1. HfTiSi in P-62m: phonons alone in r2SCAN, at 300 K electron mean free path λ at room temperature (r2SCAN) 8.8 nm
2. Li2BC5 in Cmcm: phonons alone in r2SCAN, at 300 K electron mean free path λ at room temperature (r2SCAN) 30.2 nm
3. In<sub>7</sub>SnO<sub>12</sub> in R-3: phonons alone in r2SCAN, at 300 K electron mean free path λ at room temperature (r2SCAN) 42.6 nm
4. TbGa<sub>3</sub> in P6<sub>3</sub>/mmc: phonons alone in r2SCAN, at 300 K electron mean free path λ at room temperature (r2SCAN) 10.5 nm